Computed values

1. tetragonal AlPt₂SiY [P4/nmm, tetragonal]: DFT (r2SCAN) Y 4d projected DOS at the Fermi level (states/eV per Y atom) 0.74, Pt 5d projected DOS at the Fermi level (states/eV per Pt atom) 0.37, Al 3p projected DOS at the Fermi level (states/eV per Al atom) 0.42, Si 3p projected DOS at the Fermi level (states/eV per Si atom) 0.40